Simulation summary

Formula, Space group, System, Theory, Remark, Result, experiment
(0001) GdLuO₃ surface, R3c, -, DFT (r2SCAN), may be polar, surface formation energy 1.65 J m-2, -
Mg₂ZnO₃, Immm, "temperature: 300, mass of: Zn, mass: 24.3", "Boltzmann equation in PET-MAD, on a structure that the potential relaxed and DFT didn't, with Zn's mass set to 24.3", -, "average lattice thermal conductivity at 300 K from the Boltzmann transport equation (machine-learned potential, mass of one element changed) 27.25 W m⁻¹ K⁻¹; largest principal value of the MLIP-BTE lattice thermal conductivity tensor at 300 K after mass substitution on one element 29.39 W m⁻¹ K⁻¹; phonon thermal conductivity κ_ph in the lowest-κ direction at 300 K, from the Boltzmann equation with an ML potential and a modified mass for one element 25.89 W m⁻¹ K⁻¹; ratio of maximum to minimum directional lattice thermal conductivity at 300 K from the Boltzmann transport equation with a machine learning potential and a modified atomic mass for one element 1.13; MLIP-BTE mean phonon thermal conductivity κ_ph at 300 K with no isotopic disorder and the atomic mass of one element replaced 28.58 W m⁻¹ K⁻¹; MLIP-BTE average phonon linewidth normalized by frequency at 300 K with mass substitution on one element 1.40 %", -
Sc₃Se₄, Cmmm, -, DFT (r2SCAN), -, electrical resistivity due to phonon scattering at 300 K in the direction of highest conductivity (r²SCAN plus any spin-orbit coupling correction) 27.19 uOhm cm, -
Ca2AgCuO4, Cmce, -, DFT (r2SCAN), -, magnetization M 0.00 μB/atom, -
ScNb₃O₆, P6₃22, -, DFT (r2SCAN), -, formation energy -2.96 eV/atom, -
K2AgInP2, Ibam, -, r2SCAN+rVV10, -, magnetization M 0.00 μB/atom, -
MgZn2O3, R3m, (10-14) surface, DFT (r2SCAN), -, surface formation energy 1.46 J m-2, -
MgNiO2, R-3m, -, r2SCAN+U+rVV10, -, magnetization M 0.00 μB/atom, -
SeS, P3₁21, -, DFT (r2SCAN), -, mean atomic volume 28.4 Å3/atom, -
Li6Nb2O7, P-1, -, G0W0 with spin-orbit coupling, -, theoretical band gap 1.54 eV, -
LiNiCr(PO₄)₂, Pmma, -, r2SCAN+U, -, compression modulus 127 GPa, -
(0 0 1) LaBN₂ surface, P2₁, -, r2SCAN+rVV10, -, surface formation energy 1.31 J m-2, -
TlCu₃In₆SiTe₁₃, P1, -, DFT (r2SCAN), -, calculated density 5.67 g/cc; energy relative to competing phases 28 meV/atom; cohesive energy 2.95 eV/atom, -
PbSn₂PoTe₂, I4/mmm, carriers: electrons, "HSE06 without spin-orbit coupling, at 300 K", -, electron density-of-states effective mass (HSE06 without spin-orbit coupling) 0.32 m₀, -
(101̄7) Nd₄Ti₃O₁₂ surface, R3̄, -, DFT (r2SCAN), -, surface formation energy 1.22 J m-2, -
tetragonal perovskite TiSnO₃, -, -, r2SCAN+U, -, formation energy -2.47 eV/atom, -
Mg₃Ni₂Mn₃O₈, R3̄m, -, r2SCAN+U, -, modulus of rigidity 98 GPa; Young's modulus 248 GPa, -
Zr₃BeSiB₄, P6̄, spin-orbit: if heavy, DFT (r2SCAN), -, "electrical resistivity due to phonon scattering at 300 K in the direction of highest conductivity (r²SCAN plus any spin-orbit coupling correction) 11.90 uOhm cm; ratio of worst-direction to best-direction resistivity in r2SCAN, after any SOC correction 1.25; r2SCAN Ziman electron-phonon resistivity at 77 K, SOC-corrected where applicable 0.83 uOhm cm; r2SCAN phonon-limited temperature coefficient of resistivity α at 300 K with any correction for spin-orbit coupling 0.472 % per K; electron mean free time in the Drude model at 300 K 40.0 fs; ħω_p (r²SCAN) 3.10 eV", -
(1 0 0) defect chalcopyrite MgGa₂Se₄ surface, -, -, r2SCAN+rVV10, -, surface formation energy 0.68 J m-2, -
monoclinic WO₂, P2₁/c, temperature: 300, hybrid DFT (HSE06), -, "lattice thermal conductivity along the c axis at 300 K (BTE, HSE06) 27.27 W m⁻¹ K⁻¹; HSE06 isotope effect P = κ_pure/κ_nat − 1 on the lattice thermal conductivity at 300 K 0.8 %", -
MgSnAsP, I2₁2₁2₁, -, r2SCAN+rVV10, -, theoretical band gap 1.39 eV, -
CuHg, P2₁3, -, DFT (r2SCAN), -, mean atomic volume 16.8 Å3/atom, -
RhVO₄, P4₃, -, "r2SCAN+U, of the electrons alone, at long wavelengths", -, refractive index n 3.655; n_max − n_min 0.291, -
Bi₆IrO₁₂, R3̄, temperature: 300, DFT (r2SCAN), -, "proportion of heat-carrying phonon scattering due to four-phonon interactions in an r2SCAN BTE calculation at 300 K 13.1 %; phonon mean free path at which the normalized cumulative κ_L reaches 0.5 (BTE with r2SCAN, T = 300 K) 20.2 nm", -
SrFe₂O₄, Pnma, element: Sr, "harmonic phonons in HSE06 (as a correction to r2SCAN's, with PBEsol+U's Born charges)", -, one-dimensional root-mean-square displacement of strontium at 0 K (HSE06) 0.0366 Å; one-dimensional root-mean-square displacement of strontium at 298 K (HSE06) 0.069 Å, -
KIr₂As₂, I4/mmm, -, DFT (r2SCAN), -, "phonon-limited resistivity at 300 K along the most conductive direction (r2SCAN) 21.83 uOhm cm; r2SCAN electrical resistivity anisotropy ratio (max/min) 5.82; phonon-limited resistivity at 77 K from the Ziman formula (r2SCAN) 5.45 uOhm cm; phonon-limited temperature coefficient of resistivity α (r2SCAN, 300 K) 0.354 % per K; electron mean free time in the Drude model at 300 K 13.8 fs; ħω_p (r²SCAN) 3.43 eV", -
RbBeP, Pnma, -, hybrid DFT (HSE06), -, theoretical band gap 2.78 eV, -
SiC, Pnnm, -, DFT (r2SCAN), -, optical dielectric constant calculated with r2SCAN 6.56, "SiC (3C, F-43m): electronic permittivity 6.52 (index squared extrapolated to zero photon energy, refractive index extrapolation)"
Ag₂CdGeTeS₃, Pmn2₁, -, DFT (r2SCAN), -, magnetization M 0.00 μB/atom, -
La₂MnO₄, P4₂/ncm, -, r2SCAN+U, -, calculated density 6.39 g/cc; energy relative to competing phases 71 meV/atom, -
(0 0 1) YSi₃ surface, I4/mmm, -, DFT (r2SCAN), -, surface formation energy 1.13 J m-2, -
ScSiSe₃, R3̄, -, DFT (r2SCAN), -, formation energy -1.22 eV/atom, -